Calculated properties

Compound	Space group	Functional	Mean atomic volume [Å^3/atom]
Sr2Mo4Si3GeC2	I4mm	PBEsol	16.3